First-principles data

Within r²SCAN+U+rVV10, NiCo2O6 (space group Cmce) is found to have an effective mass of electrons in the layer plane of 1.4 m_e, an electron effective mass for density of states calculations of 4.1 m_e, an effective DOS N$_{c}$ (T = 300 K) of 2.1e+20 cm^-3, a splitting between the lowest CB and the next like-spin CB of 0.00 eV, a hole effective mass m$_{h}$* of 1.8 m_e and an intralayer hole effective mass of 2.2 m_e. C$_{16}$H$_{36}$I$_{8}$N$_{4}$O$_{4}$Pb$_{3}$ (space group P-1, no. 2) was studied in r²SCAN+rVV10, where its effective mass of electrons in the layer plane equals 5.7 m_e, its electron effective mass for density of states calculations equals 4.9 m_e, its effective DOS N$_{c}$ (T = 300 K) equals 2.8e+20 cm^-3, its gap to the next-higher conduction band equals 0.06 eV, its hole effective mass m$_{h}$* equals 2.6 m_e and its intralayer hole effective mass equals 2.7 m_e. Bi$_{2}$CrSe$_{4}$Cl (space group C2/m, no. 12) was studied in r²SCAN+rVV10, where its effective mass of electrons in the layer plane equals 1.2 m_e, its electron effective mass for density of states calculations equals 2.1 m_e, its effective DOS N$_{c}$ (T = 300 K) equals 7.4e+19 cm^-3, its splitting between the lowest CB and the next like-spin CB equals 0.23 eV, its hole effective mass m$_{h}$* equals 0.67 m_e and its intralayer hole effective mass equals 0.52 m_e. Within r²SCAN+rVV10, ScPoBr (space group Pmmn) is found to have an effective mass of electrons in the layer plane of 0.78 m_e, an electron effective mass for density of states calculations of 1.9 m_e, an effective DOS N$_{c}$ (T = 300 K) of 6.5e+19 cm^-3, a gap to the next-higher conduction band of 0.00 eV, a hole effective mass m$_{h}$* of 0.32 m_e and an intralayer hole effective mass of 0.22 m_e. Within r²SCAN+rVV10, YScBr$_{3}$ (space group C2/m, no. 12) is found to have an effective mass of electrons in the layer plane of 1.6 m_e, an electron effective mass for density of states calculations of 3.2 m_e, an effective DOS N$_{c}$ (T = 300 K) of 1.5e+20 cm^-3, a gap to the next-higher conduction band of 0.08 eV, a hole effective mass m$_{h}$* of 11 m_e and an intralayer hole effective mass of 8.8 m_e. Sb$_{2}$S$_{6}$O$_{21}$ (space group P-1, no. 2) was studied in r²SCAN+rVV10, where its effective mass of electrons in the layer plane equals 2.9 m_e, its electron effective mass for density of states calculations equals 5.2 m_e, its effective DOS N$_{c}$ (T = 300 K) equals 2.9e+20 cm^-3, its gap to the next-higher conduction band equals 0.00 eV, its hole effective mass m$_{h}$* equals 4.1 m_e and its intralayer hole effective mass equals 4.0 m_e. CaCdCl4 (space group P2/m) was studied in r²SCAN+rVV10, where its effective mass of electrons in the layer plane equals 0.43 m_e, its electron effective mass for density of states calculations equals 0.50 m_e, its effective DOS N$_{c}$ (T = 300 K) equals 8.8e+18 cm^-3, its gap to the next-higher conduction band equals 1.63 eV, its hole effective mass m$_{h}$* equals 3.7 m_e and its intralayer hole effective mass equals 6.5 m_e. PtGe$_{2}$Te$_{2}$S$_{2}$ (space group C2/m, no. 12) was studied in r²SCAN+rVV10, where its effective mass of electrons in the layer plane equals 0.17 m_e, its electron effective mass for density of states calculations equals 0.17 m_e, its effective DOS N$_{c}$ (T = 300 K) equals 1.8e+18 cm^-3, its gap to the next-higher conduction band equals 1.32 eV, its hole effective mass m$_{h}$* equals 0.51 m_e and its intralayer hole effective mass equals 0.67 m_e. C$_{4}$H$_{8}$CuN$_{2}$O$_{6}$ (space group P2$_{1}$/c, no. 14) was studied in r²SCAN+rVV10, where its effective mass of electrons in the layer plane equals 7.6 m_e, its electron effective mass for density of states calculations equals 9.2 m_e, its effective DOS N$_{c}$ (T = 300 K) equals 7e+20 cm^-3, its splitting between the lowest CB and the next like-spin CB equals 2.24 eV, its hole effective mass m$_{h}$* equals 18 m_e and its intralayer hole effective mass equals 16 m_e. Within r²SCAN+rVV10, TaS$_{3}$ (space group P2$_{1}$/m, no. 11) is found to have an effective mass of electrons in the layer plane of 0.63 m_e, an electron effective mass for density of states calculations of 0.87 m_e, an effective DOS N$_{c}$ (T = 300 K) of 2e+19 cm^-3, a gap to the next-higher conduction band of 0.65 eV, a hole effective mass m$_{h}$* of 0.91 m_e and an intralayer hole effective mass of 0.83 m_e. Within r²SCAN+rVV10, NaSbBr4 (space group C2/c) is found to have an effective mass of electrons in the layer plane of 1.0 m_e, an electron effective mass for density of states calculations of 2.5 m_e, an effective DOS N$_{c}$ (T = 300 K) of 9.7e+19 cm^-3, a gap to the next-higher conduction band of 0.25 eV, a hole effective mass m$_{h}$* of 1.8 m_e and an intralayer hole effective mass of 2.4 m_e. Within r²SCAN+rVV10, NaSeO$_{2}$ (space group P2/c, no. 13) is found to have an effective mass of electrons in the layer plane of 0.68 m_e, an electron effective mass for density of states calculations of 3.7 m_e, an effective DOS N$_{c}$ (T = 300 K) of 1.8e+20 cm^-3, a gap to the next-higher conduction band of 0.01 eV, a hole effective mass m$_{h}$* of 2.0 m_e and an intralayer hole effective mass of 1.4 m_e. CrSbS$_{4}$ (space group C2/m, no. 12) was studied in r²SCAN+rVV10, where its effective mass of electrons in the layer plane equals 1.3 m_e, its electron effective mass for density of states calculations equals 3.2 m_e, its effective DOS N$_{c}$ (T = 300 K) equals 1.4e+20 cm^-3, its splitting between the lowest CB and the next like-spin CB equals 0.72 eV, its hole effective mass m$_{h}$* equals 1.1 m_e and its intralayer hole effective mass equals 3.3 m_e. LuCl$_{3}$ (space group C2/m, no. 12) was studied in r²SCAN+rVV10, where its effective mass of electrons in the layer plane equals 1.1 m_e, its electron effective mass for density of states calculations equals 1.6 m_e, its effective DOS N$_{c}$ (T = 300 K) equals 5e+19 cm^-3, its gap to the next-higher conduction band equals 0.16 eV, its hole effective mass m$_{h}$* equals 1.8 m_e and its intralayer hole effective mass equals 4.5 m_e. Within r²SCAN+rVV10, Pr(ClO$_{3}$)$_{3}$·2H$_{2}$O (space group P2$_{1}$2$_{1}$2$_{1}$, no. 19) is found to have an effective mass of electrons in the layer plane of 6.5 m_e, an electron effective mass for density of states calculations of 6.3 m_e, an effective DOS N$_{c}$ (T = 300 K) of 3.9e+20 cm^-3, a gap to the next-higher conduction band of 0.00 eV, a hole effective mass m$_{h}$* of 14 m_e and a valence band DOS mass of 17 m_e. HgAu$_{2}$Se$_{2}$ (space group C2/m, no. 12) was studied in r²SCAN+rVV10, where its effective mass of electrons in the layer plane equals 0.36 m_e, its electron effective mass for density of states calculations equals 1.4 m_e, its effective DOS N$_{c}$ (T = 300 K) equals 4e+19 cm^-3, its gap to the next-higher conduction band equals 0.30 eV, its hole effective mass m$_{h}$* equals 0.42 m_e and its intralayer hole effective mass equals 0.44 m_e. Within r²SCAN+rVV10, BiZnO$_{2}$Cl (space group P2$_{1}$/m, no. 11) is found to have an effective mass of electrons in the layer plane of 0.84 m_e, an electron effective mass for density of states calculations of 1.7 m_e, an effective DOS N$_{c}$ (T = 300 K) of 5.3e+19 cm^-3, a gap to the next-higher conduction band of 0.43 eV, a hole effective mass m$_{h}$* of 1.7 m_e and an intralayer hole effective mass of 1.3 m_e. Within r²SCAN+rVV10, CuPuCl$_{6}$ (space group C2/m, no. 12) is found to have an effective mass of electrons in the layer plane of 4.8 m_e, an electron effective mass for density of states calculations of 8.2 m_e, an effective DOS N$_{c}$ (T = 300 K) of 5.9e+20 cm^-3, a splitting between the lowest CB and the next like-spin CB of 0.03 eV, a spin splitting between the conduction band edges of 1.42 eV and a hole effective mass m$_{h}$* of 2.1 m_e. CoMnO$_{4}$ (space group C2/m, no. 12) was studied in r²SCAN+U+rVV10, where its effective mass of electrons in the layer plane equals 0.92 m_e, its electron effective mass for density of states calculations equals 0.91 m_e, its effective DOS N$_{c}$ (T = 300 K) equals 2.2e+19 cm^-3, its splitting between the lowest CB and the next like-spin CB equals 0.78 eV, its spin splitting between the conduction band edges equals 0.21 eV and its hole effective mass m$_{h}$* equals 2.3 m_e. NH$_{4}$TiOF$_{3}$ (space group Pma2, no. 28) was studied in r²SCAN+rVV10, where its effective mass of electrons in the layer plane equals 1.4 m_e, its electron effective mass for density of states calculations equals 4.8 m_e, its effective DOS N$_{c}$ (T = 300 K) equals 2.6e+20 cm^-3, its gap to the next-higher conduction band equals 0.22 eV, its hole effective mass m$_{h}$* equals 2.2 m_e and its intralayer hole effective mass equals 1.4 m_e. RbH2SeI (space group Pmma) was studied in r²SCAN+rVV10, where its effective mass of electrons in the layer plane equals 0.44 m_e, its electron effective mass for density of states calculations equals 0.39 m_e, its effective DOS N$_{c}$ (T = 300 K) equals 6.2e+18 cm^-3, its gap to the next-higher conduction band equals 0.48 eV, its hole effective mass m$_{h}$* equals 1.2 m_e and its intralayer hole effective mass equals 1.6 m_e. In$_{2}$Se$_{5}$ (space group C2/c, no. 15) was studied in r²SCAN+rVV10, where its effective mass of electrons in the layer plane equals 0.35 m_e, its electron effective mass for density of states calculations equals 0.44 m_e, its effective DOS N$_{c}$ (T = 300 K) equals 7.4e+18 cm^-3, its gap to the next-higher conduction band equals 0.00 eV, its hole effective mass m$_{h}$* equals 1.8 m_e and its intralayer hole effective mass equals 1.2 m_e. V6O5F19 (space group Cm) was studied in r²SCAN+U+rVV10, where its effective mass of electrons in the layer plane equals 6.5 m_e, its electron effective mass for density of states calculations equals 11 m_e, its effective DOS N$_{c}$ (T = 300 K) equals 9.1e+20 cm^-3, its splitting between the lowest CB and the next like-spin CB equals 0.03 eV, its hole effective mass m$_{h}$* equals 14 m_e and its intralayer hole effective mass equals 9.1 m_e. KNbOI$_{4}$ (space group C2, no. 5) was studied in r²SCAN+rVV10, where its effective mass of electrons in the layer plane equals 1.1 m_e, its electron effective mass for density of states calculations equals 2.3 m_e, its effective DOS N$_{c}$ (T = 300 K) equals 8.7e+19 cm^-3, its gap to the next-higher conduction band equals 0.95 eV, its hole effective mass m$_{h}$* equals 1.0 m_e and its intralayer hole effective mass equals 0.74 m_e.